Simulation summary

the aqueous equilibrium [VO2(H2O)4]⁺ + C2H4O2 ⇌ [VO2(C2H4O2)(H2O)3]⁺ + H2O (ligand, in any protonation state: acetate) was studied in r2SCAN-D4/SMD//B3LYP-D4 with no outer waters (remark: not checked against measurements, and ωB97M-V/SMD's mean absolute error on binding constants is 8.1 log units), where its logarithm of the equilibrium constant (log_10 K) at 25 °C equals 0.3.